Computed values

We ran HSE06 on an O₂_i molecule in a-In-Ga-Zn-O at an In:Ga:Zn atomic ratio of 2:1:1 (remark: a learned potential made the glass; not checked against measurements; only 4 of 8 sites gave a value; it may sooner change its charge at most sites; a lower hop is often missed; one hop doesn't show how mobile it is; the sites that gave a value needn't be typical) and found that its standard deviation over sites beside voids of the lowest single-hop barrier (charge 0, O2 moves to another place) is 0.97 eV.
When an O₂_i molecule in a-In-Ga-Zn-O at an In:Ga:Zn atomic ratio of 4:1:1 is calculated with HSE06 (relaxed in HSE06) (remark: a learned potential made the glass; not checked against measurements; it may sooner change its charge at most sites; a lower hop is often missed; one hop doesn't show how mobile it is; the sites that gave a value needn't be typical), the standard deviation over sites beside voids of the lowest single-hop barrier (charge 0, O2 moves to another place) is 0.87 eV.
We ran r2SCAN on an interstitial N2 molecule in amorphous In-Ga-Zn oxide (In:Ga:Zn = 1:1:2) (remark: a learned potential made the glass; not checked against measurements; a lower hop is often missed; one hop doesn't show how mobile it is) and found that its standard deviation over sites beside voids of the lowest single-hop barrier (charge 0, N2 moves to another place) is 0.58 eV.
We ran DD-PBE0 on interstitial molecular N₂ in amorphous indium gallium oxide (In:Ga = 3:1) (remark: a learned potential made the glass; not checked against measurements; a lower hop is often missed; one hop doesn't show how mobile it is) and found that its standard deviation over sites beside voids of the lowest single-hop barrier (charge 0, N2 moves to another place) is 1.01 eV.